| formula | system | functional | remark | Ns↑ − Ns↓ in the atom's PAW sphere [electrons] | p spin population ρp inside the atom's PAW sphere [electrons] |
|---|---|---|---|---|---|
| low-density amorphous InGaZnO₄ (5.24 g/cm³) | O atom (neighbours Ga at 1.84 Å (which has 3 O), Zn at 1.88 Å (4 O), In at 2.15 Å (6 O), In at 2.61 Å (7 O); 2.95 Å from the defect) at an O vacancy (charge +1; the missing O was bonded to 1 In, 2 Ga and 1 Zn; nearest metals Ga at 1.8 Å, Ga at 1.9 Å, In at 2.7 Å, Zn at 2.9 Å and Zn at 3.7 Å) | HSE06 on r2SCAN geometries | a learned potential made the glass; this form is never the stable one in HSE06 | 0.006 | 0.056 |